We ran r²SCAN+rVV10//rev-vdW-DF2 on the CHCHCCHCHC + O → CCHCHCCHC + OH reaction with all species adsorbed on Ru(10-11) (remark: the same calculation in rev-vdW-DF2 missed its lab check) and found that its E_act vs. separately adsorbed reactants is 1.61 eV.
When a surface N atom (bonded to 3 Al, and to Mo of the adsorbate; 0.1 Å above the adsorbate-free surface's top heavy atom) beside intact adsorbed MoO2Cl2 on clean AlN(10-10) surface (surface concentration Γ = 1.08 nm⁻²) is calculated with r²SCAN on r²SCAN+rVV10 geometries (remark: partly dissociated, with a bond stretched by over 18%; at best metastable, as a reacted form is lower), the Bader charge on N in the ground state is -1.96 e and the QTAIM charge of N in the presence of the core hole, including the hole's charge is -1.57 e.
We ran HISS on N on O's site in amorphous Ga-Zn oxide (Ga:Zn = 2:1) (at an O site originally bonded to Ga at 1.86 Å, Ga at 1.92 Å, Ga at 2.02 Å, Fermi level at the conduction band minimum, against ½N2 and ½O2) (remark: a learned potential made the glass; not checked against measurements, and a related check on crystals missed; one site in one model; includes a lasting rearrangement of the glass) and found that its formation energy in charge state +1 is 6.84 eV.
When gaseous NiCl2(thf) (name: dichloro(tetrahydrofuran)nickel) is calculated with binary-encounter-Bethe (BEB) theory on Hartree-Fock orbitals with an ωB97M-V threshold (remark: not checked against measurements; Hartree-Fock's electronic state may differ from DFT's), the electron-impact TICS at 100 eV is 19.0 Å², the electron-impact TICS at 200 eV is 15.6 Å², the electron-impact TICS at 500 eV is 9.53 Å² and the electron-impact TICS at 1000 eV is 5.89 Å².
We ran DFT (LDA) on cation-deficient wurtzite Al0.83Sc0.17N with 2.08% of cation sites vacant to compensate O on 6.25% of anion sites (stress-free, Al39Sc8N45O3 SQS supercell, one configuration, monodomain) (remark: the same calculation in r2SCAN+rVV10 missed its lab check) and found that its piezoelectric coefficient d33 is 15.2 pm/V, its piezoelectric coefficient d31 is -5.5 pm/V, its piezoelectric coefficient d15 is -3.0 pm/V and its effective piezoelectric coefficient d33,f of a clamped film along c is 9.53 pm/V.
We ran DFT-r2SCAN on a Ga atom (bonded to 5 O; 3.90 Å from the defect) at an O vacancy holding one H (charge +1; as H on metal; the missing O was bonded to 1 In, 1 Ga and 2 Zn; nearest metals In at 1.9 Å, Zn at 2.0 Å, Zn at 2.1 Å, Ga at 2.2 Å and Ga at 3.6 Å) in amorphous indium gallium zinc oxide with an atomic ratio of In:Ga:Zn = 2:1:1 (remark: not checked against measurements; a learned potential made the glass; without the cell's charged background, about 0.2 eV higher per unit of positive charge; with the core hole its sign may differ) and found that its initial-state Ga 1s binding energy relative to the average for gallium in the defect-free film is 0.07 eV and its Ga 1s BE shift (initial state only, same atom, defective minus pristine) is 0.15 eV.
We ran HSE06 on r²SCAN geometries on Si3N4 (silicon nitride) (P6_3/m) (beta-Si3N4 lattice, stretched by the same strain along two orthogonal axes in (10-10), thickness free to change) (remark: on a coarse k-mesh that may miss the band edges) and found that its E_g at σ_max(r2SCAN) is 3.00 eV.
We ran B3LYP-D4/C-PCM on the second transition state in the aqueous cleavage of the Si-N bond of Si(NH2)3-NHSi(NH2)3 (a cluster model of silicon nitride) by F⁻ (3 further explicit waters, etchant at 1 mol/L, associative path; at this point: H transfer) and found that its silicon–nitrogen separation along the bond to the leaving group is 1.950 Å and its magnitude of the unstable-mode frequency is 1014 cm^-1.
We ran DFT-r2SCAN on wurtzite AlN with Ca on 6.25% of the cation sites and compensating vacancies on 2.08% of the N sites (stress-free, one quasi-random Al45Ca3N47 cell, single domain) (remark: not checked against measurements) and found that its elastic tensor component C11 is 339 GPa, its elastic tensor component C12 is 119 GPa, its elastic tensor component C13 is 86 GPa, its elastic tensor component C33 is 287 GPa and its elastic tensor component C44 is 104 GPa.
When a free-standing ZrO2 slab (parent phase: tetragonal P42/nmc, orientation: (101), cation layers: 6) (Miller indices based on a 3.6 × 3.6 × 5.2 Å unit cell, unpassivated, 1 Sr_Zr + 1 V_O per 45 Å² cell, Sr in the first subsurface cation layer) is calculated with PBEsol on r²SCAN+rVV10 geometries (remark: the same calculation in r2SCAN+rVV10 missed its lab check; the doped film is only metastable with the dopants in the middle), the segregation energy from the film's middle (negative if favorable) is -0.742 eV per Sr.
We ran spin-polarized r²SCAN+rVV10 on geometries relaxed without spin on a shorted capacitor of tetragonal (P4mm) BaTiO3 (001) between V(001) electrodes (16 cation planes thick, ending in TiO2 below and BaO above, bcc V strained to fit the film, abrupt single-domain model, polarized away from the top interface, reached by spontaneous reversal from the opposite polarity) (remark: the same calculation in HSE06 missed its lab check; the electrode is strained by up to 5.9%; carriers spilled into the film in r2SCAN+rVV10, so barriers and fields reflect a pinned band edge, not the interface) and found that its E_C − E_F at the interface that the polarisation points away from is -0.42 eV, its Φ_n (P pointing toward the interface) is -0.03 eV, its E_F − E_V at the interface that the polarisation points away from is 2.65 eV and its hole barrier height for polarization directed toward the interface is 2.26 eV.
We ran DFT-r2SCAN on an O atom (bonded to 1 Ga and 3 Zn; 3.66 Å from the defect) at interstitial H (charge +1; as a hydroxyl; nearest metals Ga at 2.5 Å, Zn at 2.6 Å, Ga at 2.8 Å, Ga at 3.4 Å and Zn at 3.5 Å) in non-crystalline Ga-Zn oxide of metal composition Ga:Zn = 5:1 (remark: such values missed their lab check; a learned potential made the glass; includes a lasting rearrangement of the glass) and found that its ¹⁷O quadrupole coupling constant (C_Q) is 3.84 MHz and its η_Q is 0.81.
We ran rev-vdW-DF2 on the reaction C2H2* → 2 CH* on Pt(111) (remark: this method missed its lab check; no saddle, as the path falls straight to the products) and found that its activation energy along the proposed path, from the adsorbed reactant is 0.93 eV and its apparent barrier along the proposed path, referenced to the gas-phase reactant is -1.77 eV.
When Co adatom on freestanding h-BN monolayer with a B vacancy, biaxially stretched by 4% (initial adsorption site, periodic layer of 71 atoms per supercell) is calculated with r²SCAN+rVV10, the highest occupied level relative to vacuum on the atom side is -5.96 eV and the E_LUMO vs. vacuum level on the side with the atom is -4.10 eV.
We ran DFT-HSE06 on C on O's site in HfO2 (Pca21) (charge +3, spin 1/2, on the O site with 4 Hf at a mean 2.18 Å, about C1 symmetry, nucleus: O with 4 Hf at 2.11 to 2.33 Å, 2.71 Å from the atom with the most spin) (remark: the electron may be partly the host's own) and found that its isotropic hyperfine interaction with the oxygen-17 nucleus is -19.7 MHz, its anisotropic ¹⁷O hyperfine coupling constant b (A∥ = a + 2b) is -5.65 MHz, its C_Q(¹⁷O) is -0.78 MHz, its quadrupolar asymmetry parameter η_Q is 0.84, its Voronoi spin population of the atom is 0.038 electrons and its local s-channel spin population (PAW-sphere projection) is 0.002 electrons.
We ran r²SCAN+rVV10 on a substrate-free Hf0.5Zr0.5O2 film 8 cation layers thick, cut parallel to the (110) plane of the monoclinic P21/c crystal (alternating Hf and Zr planes, 2 O per surface per 38 Å² cell replaced by 2 F each) (remark: not checked against measurements) and found that its eff. coordination no., cation layer 7 from the higher-vacuum-level side is 6.8 and its eff. coordination no., cation layer 8 from the higher-vacuum-level side is 5.5.